Computed values

compound	system	functional	remark	core-level Sb 3d binding-energy shift (relative to Sb on Si's site at charge +1) [eV]
elemental silicon	In-Sb pair ($\mathrm{In_{Si}}$–$\mathrm{Sb_{Si}}$), charge 0, atom: Sb with 3 Si at 2.53 Å and 1 In at 2.74 Å, part of the defect	PBEsol ΔSCF on r²SCAN geometries	such values missed their lab check, which had only other elements; one k-point can split like atoms by about 0.3 eV	-0.67